DFT results

With r2SCAN+rVV10, we obtain for Rb2TlAs [P21/m] a band centre from the valence band top (filled shells, As 4s) of -9.38 eV, an electrons per atom (filled shells, As 4p) of 4.1 and a band centre from the valence band top (filled shells, As 4p) of -1.06 eV.
Calculations on UPd2S4 [I41/a, no. 88] with r²SCAN yield a band centre from the valence band top (filled shells, S 3p) of -3.36 eV.
With r2SCAN+rVV10, we obtain for RbInI$_2$ [No. 166] a band centre from the valence band top (filled shells, I 5p) of -1.63 eV.
Calculations on UHg2Ag2S6 [C2/m, no. 12] with r2SCAN+rVV10 yield a band centre from the valence band top (filled shells, U 5f) of -1.82 eV, an electrons per atom (filled shells, S 3p) of 4.6 and a band centre from the valence band top (filled shells, S 3p) of -3.08 eV.